sodium lead hafnium telluride (Na2PbHf2Te6) (space group C2/m, no. 12) by r2SCAN+rVV10 -> mean Bader effective charge QB of Na 0.85 e, mean Bader effective charge QB of Pb 0.77 e, mean Bader effective charge QB of Hf 1.88 e, mean Bader effective charge QB of Te -1.04 e